Calculated properties

Tetrakis(dimethylamido)hafnium adsorbed on a full inhibitor layer of (3-aminopropyl)triethoxysilane (bound by APTES + H* → SiC7H18NO2* + C2H6O; 1.7 per nm²), less one molecule per cell, on a-HfO$_{2}$ (6.7 OH/nm²) (in-plane cell area 1.19 nm²) was studied in transition-state theory on ωB97M-V//r2SCAN+rVV10 (remark: not checked against measurements; one patch of a glass that a learned potential made; the reference layer relaxed to a lower form; with estimated vibrations), where its molecular desorption activation energy from the local Arrhenius slope at 250 °C equals 1.55 eV, its log10 of the rate constant for non-dissociative desorption in s⁻¹ at 150 °C equals 3.8, its log10 of the rate constant for non-dissociative desorption in s⁻¹ at 250 °C equals 7.4 and its log10 of the rate constant for non-dissociative desorption in s⁻¹ at 350 °C equals 9.7.